Computed values

* Hf4ZrRh (P4/mmm), (110) surface, 6.8 Å film: DFT-r2SCAN average distance from each atom to its closest neighbor 2.862 Å, slab thickness between the outermost nuclei 4.471 Å, smallest interatomic separation 2.693 Å
* WPd2(100) surface (No. 71), t_film = 4.1 Å: DFT-r2SCAN average distance from each atom to its closest neighbor 2.591 Å, slab thickness between the outermost nuclei 2.721 Å, smallest interatomic separation 2.262 Å
* Zr2TaSnSe8 (No. 6), two-dimensional crystal, 1 monolayer: r2SCAN+D3(BJ) average distance from each atom to its closest neighbor 2.639 Å, thickness excluding van der Waals radii 3.223 Å, a-axis length 3.715 Å, cell length b 13.21 Å
* LaNi2Ga(10-10) surface (No. 166), t_film = 12.0 Å: DFT-r2SCAN average distance from each atom to its closest neighbor 2.482 Å, slab thickness between the outermost nuclei 10.77 Å, smallest interatomic separation 2.325 Å
* Cd2HgSSe2(11-20) surface (No. 156), t_film = 4.3 Å: DFT-HSE06 average distance from each atom to its closest neighbor 2.523 Å, slab thickness between the outermost nuclei 2.707 Å, smallest interatomic separation 2.461 Å
* NiNb2S4Se2 (No. 12), two-dimensional crystal, layer count 2: r2SCAN+D3(BJ) average distance from each atom to its closest neighbor 2.343 Å, thickness excluding van der Waals radii 9.375 Å, average spacing between neighboring layers 5.970 Å
* HfPtSi(010) surface (No. 11), t_film = 5.8 Å: DFT-r2SCAN average distance from each atom to its closest neighbor 2.531 Å, slab thickness between the outermost nuclei 4.303 Å, smallest interatomic separation 2.368 Å
* Ta2Ru3 (I4/mmm), (110) surface, 6.7 Å film: DFT-r2SCAN average distance from each atom to its closest neighbor 2.583 Å, slab thickness between the outermost nuclei 4.546 Å, smallest interatomic separation 2.524 Å
* potassium hexafluoroarsenate(001) surface (No. 12), t_film = 16.8 Å: DFT-HSE06 average distance from each atom to its closest neighbor 1.869 Å, slab thickness between the outermost nuclei 14.93 Å, smallest interatomic separation 1.727 Å
* MgSc5Zn4(101) surface (No. 123), t_film = 9.7 Å: DFT-r2SCAN average distance from each atom to its closest neighbor 2.859 Å, slab thickness between the outermost nuclei 9.063 Å, smallest interatomic separation 2.752 Å
* Sc3PdO (I4/mcm), (100) surface, 9.0 Å film: DFT-r2SCAN average distance from each atom to its closest neighbor 2.291 Å, slab thickness between the outermost nuclei 8.186 Å, smallest interatomic separation 2.147 Å
* Pt2AgZn2 (P4/mbm), (100) surface, 7.3 Å film: DFT-r2SCAN average distance from each atom to its closest neighbor 2.589 Å, slab thickness between the outermost nuclei 5.927 Å, smallest interatomic separation 2.540 Å
* Ni2As(111) surface (No. 225), t_film = 6.2 Å: DFT-r2SCAN average distance from each atom to its closest neighbor 2.307 Å, slab thickness between the outermost nuclei 3.759 Å, smallest interatomic separation 2.287 Å
* W4B3, (010)-oriented film, thickness ~8 Å, Mo replacing the outermost W atoms: DFT-PBEsol average distance from each atom to its closest neighbor 2.037 Å, thickness excluding van der Waals radii 6.377 Å, separation between a replacement atom and the closest atom in the rest of the thin film 2.106 Å
* InSbSe3 (Cmc21), sheet, 2 layers: HSE06+D3 average distance from each atom to its closest neighbor 2.708 Å, thickness excluding van der Waals radii 16.88 Å, average spacing between neighboring layers 9.995 Å
* Zr2SSeTe2 (No. 6), two-dimensional crystal, layer count 3: r2SCAN+D3(BJ) average distance from each atom to its closest neighbor 2.696 Å, thickness excluding van der Waals radii 16.25 Å, average spacing between neighboring layers 6.445 Å
* Ca2Ge3O8(110) surface (No. 12), t_film = 15.4 Å: DFT-HSE06 average distance from each atom to its closest neighbor 1.887 Å, slab thickness between the outermost nuclei 15.12 Å, smallest interatomic separation 1.693 Å
* RbSbO2(001) surface (No. 15), t_film = 7.0 Å: DFT-HSE06 average distance from each atom to its closest neighbor 2.161 Å, slab thickness between the outermost nuclei 5.230 Å, smallest interatomic separation 1.872 Å
* NiPbF6(10-10) surface (No. 148), t_film = 6.0 Å: DFT-r2SCAN average distance from each atom to its closest neighbor 1.967 Å, slab thickness between the outermost nuclei 7.566 Å, smallest interatomic separation 1.874 Å
* Pb4SnSe5(100) surface (No. 12), t_film = 12.4 Å: DFT-HSE06 average distance from each atom to its closest neighbor 2.845 Å, slab thickness between the outermost nuclei 11.21 Å, smallest interatomic separation 2.697 Å
* FePt2Ni8 (C2/m), (100) surface, 18.5 Å film: DFT-PBEsol average distance from each atom to its closest neighbor 2.434 Å, slab thickness between the outermost nuclei 17.69 Å, smallest interatomic separation 2.369 Å
* Hf3WC4(010) surface (No. 12), t_film = 8.0 Å: DFT-r2SCAN average distance from each atom to its closest neighbor 2.142 Å, slab thickness between the outermost nuclei 6.519 Å, smallest interatomic separation 2.026 Å
* RaAgPoF(100) surface (No. 129), t_film = 9.4 Å: DFT-HSE06 average distance from each atom to its closest neighbor 2.739 Å, slab thickness between the outermost nuclei 7.890 Å, smallest interatomic separation 2.574 Å
* calcium zirconium oxide(010) surface (No. 63), t_film = 10.3 Å: DFT-HSE06 average distance from each atom to its closest neighbor 2.105 Å, slab thickness between the outermost nuclei 9.307 Å, smallest interatomic separation 2.030 Å